Simulation summary

Within DFT (PBEsol), Zn₂MgSSe₂ [I4̄m2] is found to have an ε_s of 8.9.

HgCu₃Ti₄ [I4/mmm] was studied in MACE-MPA-0 (machine-learned potential), where its softest optical mode frequency at q = 0 (negative if unstable) equals 64.39 cm^-1.